Simulation summary

At the r²SCAN ΔSCF on r²SCAN+rVV10 geometries level, a surface Ta atom (bonded to 10 Ta, and to Cl and Ti of the adsorbate; 0.1 Å above the adsorbate-free surface's top heavy atom; one of 2 alike) beside the adsorbed product of the step TiCl3* → TiCl2* + Cl* (earlier: TiCl4 dissociates at its bond to Cl) on clean Ta(110) surface (areal coverage of 0.81 per square nanometer) (remark: its lab check passed, but had no case like this; may be in another magnetic state; the product may have lower forms) shows a core-level Ta 4f7/2 binding energy (from the Fermi level, calibrated to one measured line) of 22.10 eV, a core-level Ta 4f7/2 binding-energy shift (relative to the substrate's own line) of 0.53 eV, an initial-state part of the Ta 4f7/2 shift (relative to the substrate's own line) of 0.60 eV and a final-state (screening) part of the Ta 4f7/2 shift (relative to the substrate's own line) of -0.07 eV.